DFT results

At the r2SCAN+rVV10//rev-vdW-DF2 level, the reaction TaNI2* + H* → TaNI* + HI* on N-terminated ε-TaN(10-11) (remark: the same calculation in rev-vdW-DF2 missed its lab check; only an estimate, as no saddle converged) shows an activation barrier from the separately adsorbed reactants of 2.65 eV.
According to r2SCAN+rVV10//rev-vdW-DF2, the reaction Ru(hfac)2* + O* → Ru(CF3C(O)CC(CF3)O)(hfac)* + OH* on Ru(0001) (hfac: hexafluoroacetylacetonate) (remark: the same calculation in rev-vdW-DF2 missed its lab check) has an activation barrier from the separately adsorbed reactants of 2.24 eV.